Calculations on ordered Al0.8Ga0.2As (No. 44) with optB88-vdW (remark: doubtful: it includes the strain energy of another functional's geometry) yield a formation energy of -0.55 eV/atom.
Calculations on Ta2TiN3 (No. 194) with DFT (PBEsol) yield a formation energy of -1.29 eV/atom.
Calculations on W3TiC4 (No. 35) with DFT (PBEsol) yield a formation energy of -0.20 eV/atom.
With DFT (PBEsol), we obtain for CsBeAs (No. 187) a formation energy of -0.34 eV/atom.
With r2SCAN meta-GGA, we obtain for Pb2Ge3 (No. 160) a formation energy of 0.21 eV/atom.
Calculations on W3Nb (No. 40) with rMS-RPBEl (remark: doubtful: it includes the strain energy of another functional's geometry) yield a formation energy of 0.07 eV/atom.
With MACE-MPA-0 (machine-learned potential), we obtain for Mg3Cu3S4Te2 (No. 156) a formation energy of -0.51 eV/atom.
Calculations on Au2AgCuIn2 (P-4m2) with SevenNet-l3i5 (machine-learned potential) yield a formation energy of -0.03 eV/atom.
Calculations on NaGaTe2 (No. 164) with DFT (PBEsol) yield a formation energy of -0.44 eV/atom.
With r2SCAN+D3(BJ)-ATM, we obtain for PdPt5Ag2 (No. 71) a formation energy of -0.03 eV/atom.
With HSE06 hybrid DFT, we obtain for ordered Zr0.5Ti0.5Au4 (No. 83) a formation energy of -0.35 eV/atom.
With HSE06 hybrid DFT, we obtain for TaSi (No. 62) a formation energy of -0.47 eV/atom.
Calculations on ZnWSe4 (No. 15) with rVV10 yield a formation energy of -0.18 eV/atom.
Calculations on Rb2MgSiS4 (I-42m) with PET-OMAD-S (machine-learned potential) yield a formation energy of -1.18 eV/atom.
With DFT (PBEsol), we obtain for RbYIn2Cl6 (No. 146) a formation energy of -1.67 eV/atom.
Calculations on ScV3O6 (R3) with DFT (PBEsol) yield a formation energy of -2.60 eV/atom.
Calculations on Mg3Zr2TiN6 (No. 12) with PET-OMAD-S (machine-learned potential) yield a formation energy of -1.50 eV/atom.
Calculations on NbMoAg2Al4 (No. 115) with HSE06 hybrid DFT yield a formation energy of -0.07 eV/atom.
With HSE06 hybrid DFT, we obtain for LaPd4Zn (No. 216) (remark: doubtful: it includes the strain energy of another functional's geometry) a formation energy of -0.76 eV/atom.
Calculations on VMoN2 (No. 149) with r2SCAN meta-GGA yield a formation energy of -0.86 eV/atom.
With DFT-LDA, we obtain for RhCu2Zn4 (I4/mmm) (remark: doubtful: it includes the strain energy of another functional's geometry) a formation energy of -0.18 eV/atom.
With r2SCAN meta-GGA, we obtain for Ag3AsS4 (Pmn21) a formation energy of -0.17 eV/atom.
With HSE06 hybrid DFT, we obtain for Ti2Ru4RhAl3 (No. 99) (remark: doubtful: it includes the strain energy of another functional's geometry) a formation energy of -1.04 eV/atom.
With DFT-LDA, we obtain for RbKI2O6 (No. 6) a formation energy of -0.99 eV/atom.